strontium nitride (Sr3N2) [C2/m, No. 12] by optPBE-vdW -> cell volume per atom 21.8 Å³/atom